r2SCAN+rVV10 predicts that Ru_3 on NH-terminated TiN(111), NH filling every site of the next N layer (unreacted adsorbed state) (remark: this method missed its lab check; rests on an intact structure that is metastable against reacting with the surface; its magnetic state differs between methods; an idealized termination; the flat form isn't level) has an energy of the heaped or upright form less the flat-lying form of -0.89 eV.
r2SCAN+rVV10 gives tin cluster containing 6 atoms on alpha-cristobalite SiO<sub>2</sub>(101), single silanol density 4.9 per nm² (unreacted adsorbed state) (remark: this method missed its lab check; the flat form isn't level) an energy of the heaped or upright form less the flat-lying form of -1.41 eV.
rev-vdW-DF2 gives Cu3 cluster on H-terminated Si(111) (one H per top Si atom) (unreacted adsorbed state) (remark: the same calculation in r2SCAN+rVV10 missed its lab check; rests on an intact structure that is metastable against reacting with the surface) an energy of the heaped or upright form less the flat-lying form of 0.05 eV.
r2SCAN+rVV10 predicts that Al4 cluster on Cu(111) (unreacted adsorbed state) (remark: this method missed its lab check; a larger cell may hold a lower, longer shape) has an energy of the heaped or upright form less the flat-lying form of 0.71 eV.